Computed values

adsorbate-free, TiO2-terminated (001) slab of tetragonal SrTiO3, etch step *Ti + *OH + HF(g) → *Ti-F + H2O(g) (HF turning OH into H2O, with its F going to Ti; once the site has reacted with 1 HF), periodic surface cell, 1.21 nm² in area by r2SCAN+rVV10 => length of the newly formed Ti-F bond in the product 1.78 angstrom